According to PBEsol, La3O4Br in P4/mmm has an E_form of -3.3 eV/atom.
At the PBEsol level, CuAl2Se4 in P-42m shows a bulk modulus of 46 GPa.
According to r2SCAN, Ba4LiZn in P4/mmm has a V/N of 47 Å³ per atom.
According to PBEsol, Ga5AlN6 in P3m1 (remark: without LO-TO splitting) has a highest phonon wavenumber at q = 0 (without LO–TO splitting) of 777 1/cm.
At the r2SCAN level, MgInBr2Cl in P4/mmm (ε = +3% along [110], all other strain components zero) (remark: without LO-TO splitting) shows a highest phonon wavenumber at q = 0 (without LO–TO splitting) of 319 1/cm.
According to MS-PBEl, Zr2AuAg in Cmmm has an E_form of -0.4 eV/atom.
According to r2SCAN+rVV10, TiNiAl2 in Cmcm (on the lattice of ScNiAl2) has an electronic density of states near the Fermi level (within about 0.2 eV) of 0.642 states/eV per atom.
According to r2SCAN, Sn5C2Ge3 in Cm has a lowest Γ-point phonon frequency excluding acoustic modes (imaginary reported as negative) of 53.50 1/cm.
At the LDA level, PbClI in P3m1 shows a lowest Γ-point phonon frequency excluding acoustic modes (imaginary reported as negative) of 68.12 1/cm.
At the HSE06 level, 9R perovskite barium metasilicate (+2.4% (11-20) biaxial strain, out-of-plane dimension fixed) shows a calculated minimum direct band gap of 5.039 eV.
According to r2SCAN, Y4LaAl5 in P4/mmm (in the Y4ScAl5 lattice) has a ⟨dNN⟩ of 3.062 Å and a ⟨d⟩ from the La site to its 8 NNs of 3.215 Å.
At the r2SCAN+D3(BJ)-ATM level, Hg3In3As2PSe3 in Cm (+4.5% biaxial strain in the (010) plane) shows an E(ε) − E(0) of 34.03 meV/atom and an average in-plane normal stress (+ tensile, − compressive) of 4.226 GPa.
According to r2SCAN0, scandium dioxide (ScO2) in C2/m has a calculated minimum direct band gap of 6.516 eV.
According to BLYP, Sr2NF in R-3m has an effective mass of electrons of 0.32 m0.
At the r2SCANh level, Sr3Al2As3P in C2 (ε = +2.4% along [100], all other strain components zero) shows a calculated energy band gap of 2.0 eV.
At the r2SCAN level, SrCa3Mg6Ga2 in R3m shows a crystal density of 2.582 g/cm³, a ⟨dNN⟩ of 3.185 Å, a lattice parameter a of 6.068 Å, a c lattice constant of 29.84 Å, a mean nearest-neighbour (NN) distance of calcium for a coordination number of 16 of 3.596 Å and a mean nearest-neighbour (NN) distance of strontium for a coordination number of 16 of 3.621 Å.
At the GW (G0W0@HSE06) level, K4Sr4AsPBi2 in I4mm shows a calculated minimum direct band gap of 1.407 eV.
According to HLE16, MgB2GeO6 in R-3 has a mh* (harmonic average over directions) of 1.849 m0.
At the r2SCAN level, SrAg5Zn in I-4m2 shows an electronic density of states near the Fermi level (within about 0.2 eV) of 0.379 states/eV per atom.
According to LDA, Ba2LaNbO6 in C2/m has a calculated energy band gap of 3.1 eV.
According to r2SCAN, InHgBi2P2 in Pm (in the InHgBi2As2 lattice) has a lowest Γ-point phonon frequency excluding acoustic modes (imaginary reported as negative) of 33.18 1/cm.
At the HSE06 level, VMoN2 in Pnnm (in the NbMoN2 lattice) shows a calculated energy band gap of 0.0 eV.
According to r2SCAN+D3(BJ)+SOC, Hf2SnSe6 in R-3 (remark: doubtful: it includes the strain energy of another functional's geometry) has an E_form of -1.1 eV/atom.
According to r2SCAN+D3(BJ)-ATM, Cd2SeTe in P-4m2 (remark: doubtful) has a static dielectric constant κ of 10.